Simulation summary

1. Y2In4S9 [P-3c1], temperature: 300, mass of: Y, mass: 121.8: Boltzmann equation in PET-MAD, on a structure that the potential relaxed and DFT didn't, with Y's mass set to 121.8 orientationally averaged κ_ph at room temperature from the BTE with a machine-learned force field and an artificial mass for one element 2.79 W/(m·K), lattice thermal conductivity along the most conductive direction at room temperature from the Boltzmann transport equation (machine-learned potential, atomic mass of one element changed) 3.29 W/(m·K), phonon thermal conductivity κ_ph in the lowest-κ direction at room temperature, from the Boltzmann equation with an ML potential and a modified mass for one element 2.55 W/(m·K), κ_lat anisotropy (max/min) at room temperature from the phonon BTE using an ML potential, with mass substitution on one element 1.29, directionally averaged lattice thermal conductivity of the isotopically pure crystal at room temperature from the Boltzmann transport equation using a machine-learned interatomic potential, with a modified mass for one element 2.86 W/(m·K), mean frequency-normalised phonon broadening at room temperature from Boltzmann transport using an ML force field with one element's atomic mass artificially changed 3.16 %